Task: estimate the r2SCAN + Boltzmann transport with a constant mean free path result for LaIr2B2C (space group I4/mmm) (r2SCAN structure) (remark: this method missed its lab check).
Answer: ordinary low-field Hall coefficient RH for B ∥ a at 295 K (negative for electrons) 3.52 ×10⁻¹⁰ m³/C, initial slope dρ_H/dB of the ordinary Hall resistivity at 295 K for B ∥ c (negative if electron-like) 2.15 ×10⁻¹⁰ m³/C and low-field ordinary Hall constant at 295 K, averaged over field directions (positive if hole-like) 3.06 ×10⁻¹⁰ m³/C

Task: estimate the r2SCAN + Boltzmann transport with a constant mean free path result for cubic PdP3 (space group Im-3, No. 204) (r2SCAN lattice parameters and atomic positions) (remark: this method missed its lab check).
Answer: ordinary Hall effect (OHE) coefficient at 295 K (weak field, negative for electrons) 4.30 ×10⁻¹⁰ m³/C

Q: What does r2SCAN+SOC + Boltzmann transport with a constant relaxation time give for orthorhombic LuNiSn4 (space group Cmmm, No. 65) (relaxed using the r2SCAN functional, a the shortest axis and b the longest) (remark: the same calculation in r2SCAN missed its lab check on Hall coefficients for a constant mean free path; a component's sign depends on the scattering that is assumed; so anisotropic that a polycrystal's value can lie far from the mean)?
A: The ordinary low-field Hall coefficient RH for B ∥ a at 295 K (negative for electrons) is 9.43 ×10⁻¹⁰ m³/C, the 295 K ordinary Hall coeff. (low field, B along b, − for electrons, + for holes) is -1.63 ×10⁻¹⁰ m³/C, the initial slope dρ_H/dB of the ordinary Hall resistivity at 295 K for B ∥ c (negative if electron-like) is 8.53 ×10⁻¹⁰ m³/C and the low-field ordinary Hall constant at 295 K, averaged over field directions (positive if hole-like) is 5.44 ×10⁻¹⁰ m³/C.

Task: estimate the HSE06 + Boltzmann transport with a constant relaxation time result for A15 Ta3Sn (r2SCAN lattice parameters and atomic positions) (remark: the same calculation in r2SCAN missed its lab check on Hall coefficients for a constant mean free path).
Answer: ordinary Hall effect (OHE) coefficient at 295 K (weak field, negative for electrons) 4.67 ×10⁻¹⁰ m³/C

Q: What does r2SCAN + Boltzmann transport with a constant relaxation time give for cubic Mg3Ni2Ga (space group Fd-3m, No. 227) (r2SCAN lattice parameters and atomic positions) (remark: this method missed its lab check on Hall coefficients for a constant mean free path)?
A: The ordinary Hall effect (OHE) coefficient at 295 K (weak field, negative for electrons) is -0.130 ×10⁻¹⁰ m³/C.

Task: estimate the HSE06 + Boltzmann transport with a constant mean free path result for tetragonal TlCu4Se3 (space group P4/mmm, No. 123) (r2SCAN lattice parameters and atomic positions) (remark: the same calculation in r2SCAN missed its lab check; the mean Hall coefficient's sign depends on the scattering that is assumed; so anisotropic that a polycrystal's value can lie far from the mean).
Answer: ordinary low-field Hall coefficient RH for B ∥ a at 295 K (negative for electrons) 3.47 ×10⁻¹⁰ m³/C, initial slope dρ_H/dB of the ordinary Hall resistivity at 295 K for B ∥ c (negative if electron-like) 7.50 ×10⁻¹⁰ m³/C and low-field ordinary Hall constant at 295 K, averaged over field directions (positive if hole-like) 4.81 ×10⁻¹⁰ m³/C

Q: What does r2SCAN+SOC + Boltzmann transport with a constant relaxation time give for cubic MgAg2In (space group Fm-3m, No. 225) (r2SCAN lattice parameters and atomic positions) (remark: the same calculation in r2SCAN missed its lab check on Hall coefficients for a constant mean free path; the lattice has imaginary phonons at 295 K in one or more functionals)?
A: The ordinary Hall effect (OHE) coefficient at 295 K (weak field, negative for electrons) is 1.54 ×10⁻¹⁰ m³/C.

Q: What does r2SCAN + Boltzmann transport with a constant relaxation time give for L12 VRh3 (r2SCAN lattice parameters and atomic positions) (remark: this method missed its lab check on Hall coefficients for a constant mean free path)?
A: The ordinary Hall effect (OHE) coefficient at 295 K (weak field, negative for electrons) is 3.08 ×10⁻¹⁰ m³/C.

Task: estimate the LAK + Boltzmann transport with a constant relaxation time result for orthorhombic CaGe (space group Cmcm, No. 63) (DFT-r2SCAN optimised structure, c0 < a0 < b0) (remark: the same calculation in r2SCAN missed its lab check on Hall coefficients for a constant mean free path; the mean Hall coefficient's sign depends on the scattering that is assumed; so anisotropic that a polycrystal's value can lie far from the mean).
Answer: ordinary low-field Hall coefficient RH for B ∥ a at 295 K (negative for electrons) -4.59 ×10⁻¹⁰ m³/C, 295 K ordinary Hall coeff. (low field, B along b, − for electrons, + for holes) 15.8 ×10⁻¹⁰ m³/C, initial slope dρ_H/dB of the ordinary Hall resistivity at 295 K for B ∥ c (negative if electron-like) 3.69 ×10⁻¹⁰ m³/C and low-field ordinary Hall constant at 295 K, averaged over field directions (positive if hole-like) 4.97 ×10⁻¹⁰ m³/C

Task: estimate the r2SCAN+SOC + Boltzmann transport with a constant mean free path result for BaZnSi (space group P63/mmc) (r2SCAN structure) (remark: the same calculation in r2SCAN missed its lab check; the mean Hall coefficient's sign depends on the scattering that is assumed; so anisotropic that a polycrystal's value can lie far from the mean).
Answer: ordinary low-field Hall coefficient RH for B ∥ a at 295 K (negative for electrons) -22.9 ×10⁻¹⁰ m³/C, initial slope dρ_H/dB of the ordinary Hall resistivity at 295 K for B ∥ c (negative if electron-like) 9.45 ×10⁻¹⁰ m³/C and low-field ordinary Hall constant at 295 K, averaged over field directions (positive if hole-like) -12.1 ×10⁻¹⁰ m³/C

Q: What does r2SCAN + Boltzmann transport with a constant relaxation time give for NiAs-type IrSn (r2SCAN lattice parameters and atomic positions) (remark: this method missed its lab check on Hall coefficients for a constant mean free path; a component's sign depends on the scattering that is assumed)?
A: The ordinary low-field Hall coefficient RH for B ∥ a at 295 K (negative for electrons) is -0.626 ×10⁻¹⁰ m³/C, the initial slope dρ_H/dB of the ordinary Hall resistivity at 295 K for B ∥ c (negative if electron-like) is -0.630 ×10⁻¹⁰ m³/C and the low-field ordinary Hall constant at 295 K, averaged over field directions (positive if hole-like) is -0.627 ×10⁻¹⁰ m³/C.

Q: What does HSE06 + Boltzmann transport with a constant relaxation time give for hexagonal Hg (space group P6/mmm, No. 191) (r2SCAN lattice parameters and atomic positions) (remark: the same calculation in r2SCAN missed its lab check on Hall coefficients for a constant mean free path; the lattice has imaginary phonons at 295 K in one or more functionals)?
A: The ordinary low-field Hall coefficient RH for B ∥ a at 295 K (negative for electrons) is -5.62 ×10⁻¹⁰ m³/C, the initial slope dρ_H/dB of the ordinary Hall resistivity at 295 K for B ∥ c (negative if electron-like) is -5.42 ×10⁻¹⁰ m³/C and the low-field ordinary Hall constant at 295 K, averaged over field directions (positive if hole-like) is -5.55 ×10⁻¹⁰ m³/C.